Computed values

Calculations on gold replacing magnesium (site 1 of 3) in orthorhombic Mg2ZnO3 (Cmmm) (1 out of 16) with GGA-PBEsol yield a calculated energy of the lowest unoccupied state relative to the highest occupied state of 0.572 eV.